When the surface reaction RuHF4(ads) + H(ads) → RuF4(ads) + H2(ads) on Ru(0001) is calculated with rev-vdW-DF2 (remark: this method puts whole depositions too far uphill), the surface reaction energy ΔE, each adsorbate in its own cell is 0.35 eV.